DFT results

* Be-doped polar orthorhombic ZrO₂ (Pca2₁) with Be on 3.12% of cation sites and charge-compensating vacancies on 1.56% of O sites, εxx = εyy = -2% referred to the polar phase's (001) plane, this phase's own lowest-energy orientation, one SQS realization, Zr₃₁BeO₆₃: r²SCAN+rVV10 effective coordination number around Be 3.0, average bond length of Be 1.559 Å, effective coordination number around Zr 6.6, average bond length of Zr 2.141 Å, effective coordination number around O 3.3, average bond length of O 2.115 Å
* h-BN-like BeO with 33.3% Zn substitution on the cation sublattice, layers constrained to be planar, zero pressure, one Be₃₂Zn₁₆O₄₈ SQS: r²SCAN+rVV10 effective coordination number around Be 3.0, average bond length of Be 1.592 Å, effective coordination number around Zn 3.4, average bond length of Zn 1.908 Å, effective coordination number around O 2.5, average bond length of O 1.621 Å